Relaxed structures from a DFT study of Pt at the coincidence interface of Cu(111) with Al-terminated α-Al2O3(0001)

They can include metastable forms and reference structures, such as a clean host or a free molecule. Learned potentials proposed many of the starting structures, and made any amorphous part.

A periodic cell (Al32Cu94O48Pt), relaxed in r2SCAN with the first 29 atoms held:
175
Lattice="8.8491 2.1896 0 -6.3208 6.5688 0 0 0 25.072" pbc="T T T"
O 0.329 1.472 20.946
O -5.209 5.547 20.946
O 1.09 8.306 20.946
O -2.054 2.278 20.986
O 4.766 2.576 20.965
O 2.378 3.343 20.965
O -0.176 3.919 20.971
O -2.837 4.761 20.971
O 4.236 5.027 20.965
O 1.584 5.838 20.986
O -0.777 6.645 20.971
O -3.319 7.209 20.986
Al 1.89 1.812 21.514
Al 6.335 2.918 21.514
Al -1.263 5.108 21.515
Al 3.155 6.215 21.514
Cu -2.489 2.88 23.58
Cu 0.013 2.957 23.582
Cu -3.765 5.079 23.582
Cu 1.279 5.161 23.58
Cu -2.58 7.284 23.58
Cu -0.038 7.289 23.582
Cu 2.517 2.939 23.73
Cu 5.046 2.898 23.73
Cu 3.817 5.109 23.73
Cu 1.235 0.764 23.788
Cu 7.571 2.875 23.788
Cu 2.574 7.307 23.788
Cu -1.263 5.108 23.91
Cu -1.239 2.231 0.639
Cu -3.766 6.56 0.643
Cu 1.247 6.583 0.645
Cu 0.01 0.014 0.725
Cu 1.259 2.221 0.682
Cu 3.787 2.199 0.658
Cu 6.324 2.182 0.685
Cu -2.549 4.357 0.682
Cu 0.06 4.388 0.679
Cu 2.542 4.41 0.655
Cu 5.082 4.383 0.655
Cu -1.27 6.628 0.676
Cu 3.828 6.59 0.68
Cu 0.018 1.492 2.734
Cu 2.541 1.479 2.709
Cu 5.067 1.495 2.735
Cu -1.242 3.682 2.712
Cu 1.296 3.678 2.732
Cu 3.812 3.677 2.711
Cu 6.348 3.674 2.708
Cu -5.034 5.862 2.734
Cu -2.509 5.86 2.713
Cu 0.011 5.867 2.714
Cu 2.545 5.874 2.708
Cu 5.07 5.855 2.732
Cu 1.276 8.051 2.736
Cu 1.289 0.77 4.788
Cu -2.499 2.958 4.772
Cu 0.022 2.964 4.775
Cu 2.556 2.961 4.777
Cu 5.081 2.964 4.781
Cu 7.609 2.962 4.788
Cu -3.767 5.153 4.779
Cu -1.241 5.153 4.78
Cu 1.289 5.159 4.773
Cu 3.82 5.152 4.776
Cu -2.51 7.338 4.778
Cu 0.024 7.338 4.783
Cu 2.55 7.34 4.792
Cu 1.291 2.246 6.829
Cu 3.809 2.245 6.837
Cu 6.352 2.242 6.837
Cu -2.503 4.439 6.826
Cu 0.028 4.435 6.823
Cu 5.099 4.426 6.837
Cu 2.575 4.454 6.821
Cu -1.231 6.627 6.834
Cu 3.824 6.631 6.838
Cu 0.028 0.06 6.852
Cu -1.236 2.245 6.853
Cu -3.764 6.627 6.856
Cu 1.297 6.623 6.865
Cu 1.358 3.757 8.816
Cu 0.043 1.513 8.903
Cu 2.546 1.521 8.934
Cu 5.06 1.538 8.869
Cu -1.279 3.742 8.874
Cu 3.843 3.72 8.881
Cu 6.373 3.695 8.939
Cu -5.038 5.913 8.909
Cu -2.469 5.932 8.893
Cu 0.036 5.877 8.9
Cu 2.587 5.935 8.949
Cu 5.097 5.872 8.861
Cu 1.307 8.102 8.913
Cu -3.734 5.104 10.792
Cu -0.041 7.413 10.818
Cu 2.6 3.027 10.935
Pt 0.106 3.117 10.898
Cu 5.096 2.973 10.961
Cu 3.884 5.187 10.989
Cu 1.295 0.781 11.095
Cu -2.5 2.98 11.087
Cu 7.644 2.955 11.056
Cu -1.257 5.269 11.086
Cu 1.357 5.269 11.054
Cu -2.521 7.393 11.087
Cu 2.583 7.408 11.115
Cu -3.792 6.067 12.841
Cu 0.818 6.85 12.849
Cu -0.879 2.328 12.903
Cu 3.815 3.655 12.864
Al 1.23 4.318 13.624
Al 2.53 8.736 13.649
Al 5.66 5.482 13.658
Al -1.88 7.659 13.652
O 3.364 2.26 14.348
O 0.746 2.831 14.343
O -4.247 4.48 14.308
O 2.788 4.688 14.327
O 0.199 5.529 14.331
O -0.324 7.98 14.316
O -1.065 1.128 14.407
O -1.636 3.595 14.368
O 5.194 3.963 14.36
O -2.385 6.152 14.352
O -4.785 6.898 14.374
O 2.044 7.243 14.381
Al 1.888 1.825 15.302
Al 6.299 2.894 15.312
Al -1.268 5.095 15.292
Al 3.163 6.181 15.289
Al -0.639 2.543 15.648
Al 3.782 3.636 15.63
Al -3.798 5.83 15.631
Al 0.63 6.916 15.629
O 4.934 2.566 16.547
O 2.284 3.179 16.548
O -2.646 4.76 16.546
O 4.141 5.171 16.538
O 1.783 5.847 16.545
O -0.875 6.46 16.541
O 3.551 7.55 16.547
O 2.874 0.796 16.55
O 0.518 1.477 16.56
O 7.29 1.88 16.556
O -0.287 4.08 16.551
O 6.705 4.265 16.559
Al 1.261 4.372 17.466
Al 5.684 5.466 17.464
Al -1.901 7.652 17.465
Al 2.524 8.746 17.458
Al 1.894 1.817 17.91
Al 6.317 2.912 17.914
Al -1.266 5.101 17.907
Al 3.158 6.197 17.904
O -0.978 1.033 18.762
O 3.448 2.125 18.769
O 0.852 3.013 18.763
O -1.779 3.606 18.768
O 5.275 4.106 18.769
O -4.136 4.315 18.759
O 2.647 4.7 18.766
O 0.287 5.409 18.768
O -2.305 6.295 18.768
O -4.934 6.887 18.761
O 2.115 7.386 18.759
O -0.515 7.981 18.762
Al -0.635 2.552 19.802
Al 3.791 3.646 19.811
Al -3.791 5.838 19.801
Al 0.633 6.928 19.802
Al 4.431 1.099 20.04
Al 1.266 4.369 20.04
Al 5.681 5.475 20.04
Al 2.529 8.756 20.025

A periodic cell (Al32Cu94O48Pt), relaxed in r2SCAN with the first 29 atoms held:
175
Lattice="8.8491 2.1896 0 -6.3208 6.5688 0 0 0 25.072" pbc="T T T"
O 0.329 1.472 20.946
O -5.209 5.547 20.946
O 1.09 8.306 20.946
O -2.054 2.278 20.986
O 4.766 2.576 20.965
O 2.378 3.343 20.965
O -0.176 3.919 20.971
O -2.837 4.761 20.971
O 4.236 5.027 20.965
O 1.584 5.838 20.986
O -0.777 6.645 20.971
O -3.319 7.209 20.986
Al 1.89 1.812 21.514
Al 6.335 2.918 21.514
Al -1.263 5.108 21.515
Al 3.155 6.215 21.514
Cu -2.489 2.88 23.58
Cu 0.013 2.957 23.582
Cu -3.765 5.079 23.582
Cu 1.279 5.161 23.58
Cu -2.58 7.284 23.58
Cu -0.038 7.289 23.582
Cu 2.517 2.939 23.73
Cu 5.046 2.898 23.73
Cu 3.817 5.109 23.73
Cu 1.235 0.764 23.788
Cu 7.571 2.875 23.788
Cu 2.574 7.307 23.788
Cu -1.263 5.108 23.91
Cu -1.248 2.213 0.637
Cu 3.777 2.18 0.65
Cu -3.776 6.54 0.637
Cu 1.236 6.565 0.637
Cu 1.248 2.205 0.679
Cu 6.315 2.162 0.678
Cu -2.558 4.338 0.674
Cu 0.05 4.369 0.674
Cu 2.532 4.394 0.65
Cu 5.072 4.365 0.65
Cu -1.281 6.611 0.675
Cu 3.818 6.572 0.679
Cu 2.53 8.756 0.722
Cu 2.521 1.444 2.698
Cu -0.001 1.458 2.729
Cu 5.047 1.462 2.724
Cu -1.26 3.646 2.702
Cu 1.276 3.644 2.724
Cu 3.792 3.641 2.698
Cu 6.33 3.639 2.698
Cu -5.052 5.828 2.728
Cu -2.527 5.824 2.701
Cu -0.007 5.832 2.702
Cu 2.524 5.84 2.698
Cu 5.051 5.818 2.724
Cu 1.258 8.017 2.727
Cu 1.262 0.718 4.779
Cu -2.523 2.906 4.761
Cu -0.005 2.914 4.763
Cu 2.527 2.91 4.762
Cu 5.052 2.913 4.762
Cu 7.583 2.912 4.779
Cu -3.793 5.099 4.763
Cu -1.268 5.1 4.76
Cu 1.259 5.11 4.763
Cu 3.786 5.097 4.761
Cu -2.54 7.284 4.761
Cu -0.007 7.288 4.762
Cu 2.521 7.29 4.779
Cu -1.262 2.181 6.844
Cu 1.256 2.178 6.812
Cu 3.773 2.172 6.81
Cu 6.314 2.178 6.811
Cu -2.534 4.372 6.807
Cu -0.011 4.367 6.807
Cu 2.523 4.382 6.811
Cu 5.061 4.36 6.811
Cu -3.803 6.548 6.843
Cu -1.269 6.554 6.807
Cu 1.249 6.565 6.842
Cu 3.785 6.559 6.81
Cu 2.521 8.747 6.843
Cu 5.029 1.439 8.827
Cu 3.785 3.632 8.831
Cu 1.265 3.652 8.829
Cu 5.061 5.809 8.826
Cu 0.011 1.431 8.9
Cu 2.499 1.423 8.9
Cu 6.342 3.625 8.899
Cu -1.307 3.652 8.879
Cu -5.084 5.811 8.9
Cu -2.502 5.842 8.88
Cu -0.009 5.782 8.879
Cu 2.511 5.853 8.894
Cu 1.255 8.035 8.902
Cu 5.081 2.84 10.846
Cu 0.021 2.963 10.793
Cu -3.761 5.037 10.799
Cu 3.817 5.151 10.839
Cu -0.076 7.271 10.797
Cu 2.457 2.905 10.852
Cu -2.555 7.286 11.046
Cu 1.235 0.685 11.066
Cu -2.534 2.88 11.052
Cu 7.614 2.898 11.07
Cu -1.273 5.087 11.068
Cu 1.271 5.108 11.051
Cu 2.508 7.317 11.062
Pt 3.796 3.647 12.732
Cu -0.847 2.448 12.836
Cu -3.773 6.065 12.837
Cu 0.827 6.798 12.837
Al 4.449 1.124 13.64
Al 1.281 4.34 13.642
Al 5.651 5.477 13.641
Al -6.319 6.567 13.632
O 0.755 2.841 14.306
O -1.637 3.611 14.346
O -4.234 4.491 14.306
O 0.219 5.531 14.346
O -2.371 6.178 14.345
O -0.311 7.988 14.306
O -1.067 1.158 14.366
O 3.38 2.258 14.422
O 5.203 3.984 14.423
O 2.798 4.7 14.423
O -4.78 6.911 14.366
O 2.058 7.251 14.365
Al 1.874 1.833 15.312
Al 6.324 2.892 15.313
Al -1.263 5.107 15.284
Al 3.182 6.216 15.312
Al -0.644 2.553 15.624
Al -3.784 5.848 15.624
Al 0.639 6.92 15.624
Al 3.793 3.647 15.692
O 0.512 1.489 16.548
O 7.304 1.885 16.548
O -0.282 4.086 16.539
O -2.639 4.769 16.539
O -0.869 6.468 16.539
O 3.564 7.569 16.548
O 2.874 0.805 16.557
O 4.952 2.568 16.569
O 2.28 3.184 16.569
O 6.715 4.273 16.557
O 4.149 5.191 16.569
O 1.791 5.865 16.557
Al -3.151 3.286 17.47
Al 1.258 4.383 17.47
Al -6.32 6.567 17.458
Al -1.897 7.653 17.47
Al 1.896 1.826 17.917
Al 6.32 2.916 17.917
Al -1.263 5.108 17.903
Al 3.165 6.202 17.917
O -0.975 1.037 18.761
O 3.451 2.128 18.773
O 0.849 3.018 18.765
O -1.775 3.612 18.767
O 5.281 4.112 18.773
O -4.129 4.323 18.765
O 2.648 4.704 18.773
O 0.288 5.413 18.767
O -2.303 6.298 18.767
O -4.933 6.894 18.761
O 2.119 7.393 18.761
O -0.51 7.982 18.765
Al -0.635 2.554 19.803
Al 3.793 3.648 19.814
Al -3.789 5.841 19.804
Al 0.635 6.929 19.804
Al 4.433 1.1 20.042
Al 1.266 4.369 20.042
Al 5.681 5.477 20.042
Al -6.32 6.568 20.026

A slab (Al32Cu94O48Pt), relaxed in r2SCAN with the first 29 atoms held:
175
Lattice="8.8491 2.1896 0 -6.3208 6.5688 0 0 0 36.88" pbc="T T F"
O 0.33 1.472 13.375
O -2.054 2.278 13.415
O 4.767 2.576 13.393
O 2.378 3.343 13.393
O -0.175 3.919 13.4
O -2.837 4.761 13.4
O 4.237 5.027 13.393
O -5.208 5.547 13.375
O 1.584 5.838 13.415
O -0.777 6.645 13.4
O -3.318 7.209 13.415
O 1.09 8.306 13.375
Al 1.89 1.812 13.943
Al 6.336 2.918 13.943
Al -1.263 5.108 13.944
Al 3.155 6.215 13.943
Cu -2.489 2.88 16.008
Cu 0.013 2.957 16.011
Cu -3.764 5.079 16.011
Cu 1.28 5.161 16.008
Cu -2.579 7.284 16.008
Cu -0.038 7.289 16.011
Cu 1.235 0.764 16.216
Cu 2.517 2.939 16.158
Cu 5.047 2.898 16.158
Cu 7.571 2.875 16.216
Cu 3.818 5.109 16.158
Cu 2.575 7.307 16.216
Cu -1.263 5.108 16.338
Al -3.159 3.283 6.5
Al 1.266 4.379 6.499
Al -6.319 6.568 6.5
Al -1.895 7.663 6.499
O -1.109 1.205 6.765
O 3.316 2.299 6.766
O 0.777 2.815 6.766
O -1.56 3.643 6.767
O 5.201 3.91 6.766
O -4.268 4.489 6.766
O 2.864 4.737 6.766
O 0.155 5.583 6.767
O -2.383 6.099 6.767
O -4.72 6.927 6.765
O 2.041 7.194 6.765
O -0.297 8.021 6.766
Al 1.898 1.824 7.717
Al 6.322 2.919 7.717
Al -1.263 5.108 7.719
Al 3.162 6.203 7.717
Al -0.631 2.554 7.953
Al 3.794 3.649 7.954
Al -3.791 5.838 7.954
Al 0.633 6.933 7.954
O 2.886 0.793 8.973
O 0.512 1.485 8.971
O 7.309 1.888 8.971
O 4.935 2.58 8.974
O 2.298 3.195 8.974
O -0.276 4.077 8.975
O 6.721 4.29 8.973
O -2.649 4.77 8.975
O 4.149 5.171 8.974
O 1.775 5.863 8.973
O -0.863 6.478 8.975
O 3.562 7.573 8.971
Al -3.159 3.284 9.878
Al 1.265 4.378 9.878
Al -6.319 6.568 9.872
Al -1.894 7.663 9.878
Al 1.899 1.825 10.303
Al 6.321 2.919 10.302
Al -1.263 5.108 10.305
Al 3.163 6.201 10.302
O -0.982 1.035 11.193
O 3.445 2.126 11.203
O 0.86 3.013 11.195
O -1.775 3.619 11.204
O 5.287 4.108 11.203
O -4.139 4.317 11.195
O 2.65 4.712 11.203
O 0.284 5.409 11.204
O -2.296 6.297 11.204
O -4.931 6.902 11.193
O 2.124 7.388 11.193
O -0.509 7.995 11.195
Al -0.633 2.554 12.204
Al 3.794 3.649 12.213
Al -3.79 5.84 12.204
Al 0.634 6.931 12.204
Al -6.319 6.568 12.437
Al 4.433 1.099 12.451
Al 1.267 4.37 12.451
Al 5.682 5.476 12.451
Cu -1.249 2.211 18.143
Cu -3.774 6.539 18.142
Cu 1.237 6.562 18.143
Cu 1.249 2.202 18.186
Cu 3.778 2.178 18.157
Cu 6.316 2.163 18.185
Cu -2.556 4.336 18.185
Cu 0.048 4.368 18.184
Cu 2.534 4.391 18.16
Cu 5.072 4.363 18.16
Cu -1.279 6.609 18.186
Cu 3.817 6.571 18.185
Cu 2.53 8.754 18.234
Cu 2.523 1.439 20.213
Cu -0.003 1.456 20.247
Cu 5.047 1.46 20.242
Cu -1.261 3.642 20.225
Cu 1.275 3.639 20.241
Cu 3.792 3.637 20.22
Cu 6.33 3.638 20.217
Cu -5.048 5.825 20.245
Cu -2.527 5.821 20.223
Cu -0.007 5.829 20.224
Cu 2.523 5.835 20.215
Cu 5.049 5.816 20.242
Cu 1.257 8.012 20.244
Cu 1.261 0.716 22.302
Cu -2.53 2.905 22.292
Cu -0.003 2.909 22.299
Cu 2.526 2.901 22.29
Cu 5.054 2.912 22.296
Cu 7.58 2.906 22.305
Cu -3.789 5.093 22.3
Cu -1.269 5.095 22.299
Cu 1.258 5.1 22.288
Cu 3.784 5.093 22.292
Cu -2.537 7.282 22.289
Cu -0.012 7.284 22.294
Cu 2.525 7.285 22.297
Cu 2.516 4.361 24.348
Cu -1.27 2.176 24.366
Cu 1.256 2.173 24.366
Cu 3.782 2.171 24.352
Cu 6.312 2.171 24.361
Cu -2.533 4.359 24.372
Cu -0.006 4.362 24.36
Cu 5.049 4.365 24.358
Cu -3.802 6.549 24.369
Cu -1.28 6.55 24.358
Cu 1.251 6.558 24.354
Cu 3.789 6.551 24.353
Cu 2.522 8.739 24.367
Cu -0.024 1.435 26.421
Cu 2.532 1.444 26.425
Cu 5.048 1.433 26.41
Cu -1.268 3.628 26.435
Cu 1.252 3.628 26.418
Cu 3.775 3.627 26.407
Cu 6.316 3.625 26.415
Cu -5.069 5.793 26.425
Cu -2.54 5.814 26.431
Cu -0.016 5.822 26.41
Cu 2.512 5.818 26.398
Cu 5.05 5.819 26.425
Cu 1.256 8.004 26.436
Cu 5.084 2.914 28.428
Cu 1.207 5.085 28.44
Cu 3.812 5.113 28.447
Cu -2.538 2.9 28.485
Cu -0.047 2.907 28.508
Cu 7.542 2.883 28.536
Cu 2.497 2.969 28.491
Cu -3.786 5.066 28.529
Cu -1.276 5.071 28.481
Cu -2.479 7.234 28.49
Cu 0.026 7.245 28.498
Cu 2.504 7.255 28.529
Pt 1.233 0.7 28.579
Cu 2.49 5.636 30.344
Cu 2.704 1.542 30.43
Cu 5.123 1.56 30.383
Cu 3.881 3.661 30.406

A slab (Al32Cu94O48Pt), relaxed in r2SCAN with the first 29 atoms held:
175
Lattice="8.8491 2.1896 0 -6.3208 6.5688 0 0 0 36.88" pbc="T T F"
O 0.33 1.472 13.375
O -2.054 2.278 13.415
O 4.767 2.576 13.393
O 2.378 3.343 13.393
O -0.175 3.919 13.4
O -2.837 4.761 13.4
O 4.237 5.027 13.393
O -5.208 5.547 13.375
O 1.584 5.838 13.415
O -0.777 6.645 13.4
O -3.318 7.209 13.415
O 1.09 8.306 13.375
Al 1.89 1.812 13.943
Al 6.336 2.918 13.943
Al -1.263 5.108 13.944
Al 3.155 6.215 13.943
Cu -2.489 2.88 16.008
Cu 0.013 2.957 16.011
Cu -3.764 5.079 16.011
Cu 1.28 5.161 16.008
Cu -2.579 7.284 16.008
Cu -0.038 7.289 16.011
Cu 1.235 0.764 16.216
Cu 2.517 2.939 16.158
Cu 5.047 2.898 16.158
Cu 7.571 2.875 16.216
Cu 3.818 5.109 16.158
Cu 2.575 7.307 16.216
Cu -1.263 5.108 16.338
Al -3.159 3.283 6.5
Al 1.265 4.379 6.5
Al -6.319 6.568 6.5
Al -1.895 7.663 6.5
O -1.109 1.205 6.766
O 3.316 2.299 6.766
O 0.777 2.815 6.766
O -1.56 3.643 6.767
O 5.201 3.91 6.766
O -4.268 4.488 6.766
O 2.864 4.737 6.766
O 0.155 5.583 6.767
O -2.383 6.099 6.768
O -4.721 6.927 6.766
O 2.041 7.194 6.766
O -0.297 8.021 6.766
Al 1.898 1.824 7.718
Al 6.322 2.919 7.718
Al -1.263 5.108 7.72
Al 3.162 6.203 7.718
Al -0.631 2.554 7.954
Al 3.794 3.649 7.954
Al -3.791 5.838 7.954
Al 0.633 6.933 7.954
O 2.886 0.793 8.974
O 0.511 1.485 8.972
O 7.309 1.888 8.972
O 4.935 2.58 8.975
O 2.298 3.195 8.975
O -0.276 4.077 8.976
O 6.721 4.29 8.974
O -2.649 4.77 8.976
O 4.149 5.171 8.975
O 1.775 5.863 8.974
O -0.863 6.478 8.976
O 3.561 7.573 8.972
Al -3.159 3.284 9.879
Al 1.265 4.378 9.879
Al -6.319 6.568 9.873
Al -1.894 7.663 9.879
Al 1.899 1.825 10.303
Al 6.32 2.919 10.303
Al -1.263 5.108 10.305
Al 3.162 6.201 10.303
O -0.982 1.035 11.194
O 3.445 2.126 11.203
O 0.86 3.013 11.196
O -1.776 3.619 11.204
O 5.287 4.108 11.203
O -4.139 4.317 11.196
O 2.65 4.712 11.203
O 0.284 5.409 11.204
O -2.297 6.297 11.204
O -4.931 6.902 11.194
O 2.124 7.388 11.194
O -0.51 7.995 11.196
Al -0.633 2.554 12.204
Al 3.794 3.649 12.213
Al -3.79 5.84 12.204
Al 0.634 6.931 12.204
Al -6.319 6.568 12.437
Al 4.433 1.099 12.451
Al 1.267 4.37 12.451
Al 5.682 5.476 12.451
Cu -1.25 2.211 18.145
Cu -3.775 6.538 18.142
Cu 1.235 6.561 18.142
Cu 1.249 2.201 18.187
Cu 3.777 2.178 18.159
Cu 6.315 2.162 18.183
Cu -2.557 4.337 18.185
Cu 0.048 4.366 18.185
Cu 2.532 4.392 18.158
Cu 5.07 4.363 18.16
Cu -1.281 6.608 18.186
Cu 3.816 6.571 18.185
Cu 2.529 8.754 18.233
Cu 2.522 1.437 20.217
Cu -0.002 1.456 20.246
Cu 5.047 1.458 20.24
Cu -1.26 3.642 20.226
Cu 1.276 3.638 20.244
Cu 3.789 3.638 20.22
Cu 6.327 3.637 20.215
Cu -5.051 5.826 20.245
Cu -2.529 5.82 20.227
Cu -0.008 5.828 20.225
Cu 2.521 5.835 20.213
Cu 5.048 5.816 20.241
Cu 1.255 8.01 20.241
Cu 1.261 0.717 22.307
Cu -2.53 2.905 22.286
Cu -0.001 2.911 22.3
Cu 2.527 2.899 22.297
Cu 5.047 2.91 22.29
Cu 7.578 2.907 22.295
Cu -3.794 5.093 22.298
Cu -1.267 5.095 22.305
Cu 1.257 5.099 22.291
Cu 3.778 5.095 22.289
Cu -2.534 7.281 22.294
Cu -0.013 7.282 22.295
Cu 2.521 7.285 22.296
Cu 6.305 2.173 24.348
Cu 5.042 4.365 24.341
Cu -1.269 2.177 24.354
Cu 1.257 2.174 24.375
Cu 3.784 2.167 24.365
Cu -2.534 4.361 24.361
Cu -0.002 4.363 24.372
Cu 2.514 4.355 24.357
Cu -3.797 6.548 24.369
Cu -1.274 6.55 24.378
Cu 1.248 6.556 24.356
Cu 3.78 6.555 24.351
Cu 2.516 8.745 24.362
Cu -0.009 1.432 26.428
Cu 2.525 1.432 26.428
Cu 5.053 1.44 26.435
Cu -1.271 3.628 26.421
Cu 3.788 3.624 26.417
Cu 6.309 3.629 26.39
Cu -5.072 5.823 26.417
Cu -2.538 5.809 26.44
Cu -0.01 5.818 26.435
Cu 2.506 5.811 26.394
Cu 5.039 5.821 26.392
Cu 1.243 8.005 26.41
Cu 1.259 3.623 26.456
Cu -2.585 2.952 28.435
Cu 3.8 5.119 28.417
Cu 1.275 0.684 28.514
Cu 2.578 2.847 28.496
Cu 7.589 2.837 28.465
Cu 5.09 2.863 28.485
Cu -3.821 5.108 28.484
Cu -1.295 5.112 28.509
Cu 1.237 5.134 28.5
Cu -2.521 7.261 28.48
Cu -0.001 7.271 28.503
Cu 2.522 7.299 28.455
Pt -0.05 2.87 28.664
Cu 6.413 3.77 30.321
Cu 3.956 3.776 30.407
Cu 2.646 5.834 30.372
Cu 1.501 3.714 30.453

A slab (Al32Cu94O48Pt), relaxed in r2SCAN with the first 29 atoms held:
175
Lattice="8.8491 2.1896 0 -6.3208 6.5688 0 0 0 36.88" pbc="T T F"
O 0.33 1.472 13.375
O -2.054 2.278 13.415
O 4.767 2.576 13.393
O 2.378 3.343 13.393
O -0.175 3.919 13.4
O -2.837 4.761 13.4
O 4.237 5.027 13.393
O -5.208 5.547 13.375
O 1.584 5.838 13.415
O -0.777 6.645 13.4
O -3.318 7.209 13.415
O 1.09 8.306 13.375
Al 1.89 1.812 13.943
Al 6.336 2.918 13.943
Al -1.263 5.108 13.944
Al 3.155 6.215 13.943
Cu -2.489 2.88 16.008
Cu 0.013 2.957 16.011
Cu -3.764 5.079 16.011
Cu 1.28 5.161 16.008
Cu -2.579 7.284 16.008
Cu -0.038 7.289 16.011
Cu 1.235 0.764 16.216
Cu 2.517 2.939 16.158
Cu 5.047 2.898 16.158
Cu 7.571 2.875 16.216
Cu 3.818 5.109 16.158
Cu 2.575 7.307 16.216
Cu -1.263 5.108 16.338
Al -3.159 3.283 6.5
Al 1.266 4.379 6.5
Al -6.319 6.568 6.501
Al -1.895 7.663 6.5
O -1.109 1.205 6.766
O 3.316 2.299 6.766
O 0.777 2.815 6.766
O -1.56 3.643 6.767
O 5.201 3.91 6.766
O -4.268 4.488 6.766
O 2.864 4.737 6.766
O 0.155 5.583 6.767
O -2.383 6.099 6.767
O -4.72 6.927 6.766
O 2.041 7.194 6.766
O -0.297 8.021 6.766
Al 1.898 1.824 7.718
Al 6.322 2.919 7.718
Al -1.263 5.108 7.72
Al 3.162 6.203 7.718
Al -0.631 2.554 7.954
Al 3.794 3.649 7.954
Al -3.791 5.838 7.954
Al 0.633 6.933 7.954
O 2.886 0.793 8.974
O 0.511 1.485 8.972
O 7.309 1.888 8.972
O 4.935 2.58 8.975
O 2.298 3.195 8.975
O -0.276 4.077 8.976
O 6.721 4.29 8.974
O -2.649 4.77 8.976
O 4.149 5.171 8.975
O 1.775 5.863 8.974
O -0.863 6.478 8.976
O 3.561 7.573 8.972
Al -3.159 3.284 9.879
Al 1.265 4.378 9.879
Al -6.319 6.568 9.873
Al -1.894 7.663 9.879
Al 1.899 1.825 10.303
Al 6.32 2.919 10.303
Al -1.263 5.108 10.305
Al 3.162 6.201 10.303
O -0.982 1.035 11.194
O 3.445 2.126 11.203
O 0.86 3.013 11.196
O -1.775 3.619 11.204
O 5.287 4.108 11.203
O -4.139 4.317 11.196
O 2.65 4.712 11.203
O 0.284 5.409 11.204
O -2.297 6.297 11.204
O -4.931 6.902 11.194
O 2.124 7.388 11.194
O -0.51 7.995 11.196
Al -0.633 2.554 12.204
Al 3.794 3.648 12.213
Al -3.79 5.84 12.204
Al 0.634 6.931 12.204
Al -6.319 6.568 12.437
Al 4.433 1.099 12.451
Al 1.267 4.37 12.451
Al 5.683 5.476 12.451
Cu -1.25 2.21 18.143
Cu -3.776 6.536 18.142
Cu 1.234 6.56 18.143
Cu 1.248 2.201 18.183
Cu 3.777 2.175 18.157
Cu 6.316 2.16 18.185
Cu -2.558 4.335 18.183
Cu 0.046 4.366 18.185
Cu 2.532 4.39 18.158
Cu 5.072 4.361 18.159
Cu -1.28 6.605 18.188
Cu 3.815 6.568 18.185
Cu 2.529 8.752 18.235
Cu 2.519 1.435 20.211
Cu -0.004 1.452 20.245
Cu 5.048 1.455 20.243
Cu -1.263 3.64 20.225
Cu 1.276 3.637 20.238
Cu 3.792 3.633 20.216
Cu 6.33 3.635 20.215
Cu -5.051 5.817 20.246
Cu -2.531 5.815 20.225
Cu -0.011 5.824 20.227
Cu 2.519 5.833 20.215
Cu 5.049 5.812 20.242
Cu 1.256 8.007 20.248
Cu 1.257 0.707 22.299
Cu -2.53 2.902 22.292
Cu -0.002 2.909 22.289
Cu 2.526 2.897 22.284
Cu 5.055 2.907 22.289
Cu 7.578 2.902 22.303
Cu -3.795 5.085 22.306
Cu -1.276 5.09 22.307
Cu 1.255 5.098 22.292
Cu 3.78 5.089 22.284
Cu -2.541 7.274 22.282
Cu -0.013 7.274 22.3
Cu 2.521 7.277 22.309
Cu -1.259 2.181 24.349
Cu 1.256 2.163 24.344
Cu 3.786 2.163 24.336
Cu 2.516 4.356 24.343
Cu 5.047 4.364 24.343
Cu 6.307 2.157 24.358
Cu -2.541 4.35 24.395
Cu -0.015 4.363 24.359
Cu -3.803 6.536 24.366
Cu -1.29 6.546 24.367
Cu 3.785 6.531 24.363
Cu 1.252 6.55 24.378
Cu 2.511 8.736 24.374
Cu 2.512 1.426 26.391
Cu 5.033 1.422 26.419
Cu -0.012 1.451 26.427
Cu 1.232 3.618 26.388
Cu 3.785 3.629 26.382
Cu 6.339 3.635 26.356
Cu -5.08 5.771 26.399
Cu -0.031 5.829 26.411
Cu 2.525 5.788 26.43
Cu -1.251 3.627 26.462
Cu -2.555 5.799 26.458
Cu 5.034 5.786 26.47
Cu 1.248 8.004 26.461
Cu 5.141 2.925 28.342
Cu 1.183 0.598 28.392
Cu 2.488 2.941 28.365
Cu 1.191 5.126 28.399
Cu -2.498 2.925 28.469
Cu 7.616 2.893 28.512
Cu -3.826 5.035 28.519
Cu -1.275 5.08 28.523
Cu 2.505 7.215 28.494
Cu -0.007 7.285 28.533
Cu 3.782 5.046 28.641
Cu 0.021 2.884 28.676
Pt -2.582 7.281 28.669
Cu 1.768 1.768 30.325
Cu 6.218 3.656 30.332
Cu 3.974 2.736 30.355
Cu 2.043 4.181 30.361
